Task: estimate the LAK on r²SCAN geometries result for an O atom (bonded to 3 In and 1 Zn at 2.09 to 2.34 Å) in amorphous oxide of In and Zn in the atomic ratio 1:1 (quenched, defect-free, sample ID 4) (remark: such values missed their lab check; a learned potential made the glass).
Answer: ¹⁷O quadrupolar coupling constant C_Q 3.17 MHz

Q: What does HSE06 + Boltzmann transport with a constant mean free path give for Hf2Ni (I4/mcm, No. 140) (structure optimized with r2SCAN) (remark: the same calculation in r2SCAN missed its lab check; a component's sign depends on the scattering that is assumed)?
A: The ordinary low-field Hall coefficient RH for B ∥ a at 295 K (negative for electrons) is 6.51 ×10⁻¹⁰ m³/C, the ordinary Hall resistivity per unit field ρH/B at 295 K for weak B along c (negative for electron-like conduction) is 5.32 ×10⁻¹⁰ m³/C and the ordinary RH at 295 K (low-field limit, directional average, negative if electron-like) is 6.11 ×10⁻¹⁰ m³/C.